HfIn2Ga (I-4m2) (on the lattice of HfIn2Al) was studied in r2SCAN+SOC, where its DOS near E_F (about ±0.2 eV) equals 0.308 states/eV per atom and its average band velocity magnitude at E_F equals 7.364 10⁵ m/s.
ScAgCuIn (F-43m) (-2% biaxial strain in the (001) plane) was studied in PET-OMat-S (machine-learned potential) (remark: without LO-TO splitting), where its top zone-centre optical mode equals 206 cm⁻¹.